EV93 run on CsYMnBr6 (11-20) surface (#149), 3.5 Å thick layer finished: net magnetic moment μ = 0.56 μ_B/atom
r²SCAN+rVV10 run on MnIr3 (111) surface (#221), 6.5 Å thick layer finished: net magnetic moment μ = 0.82 μ_B/atom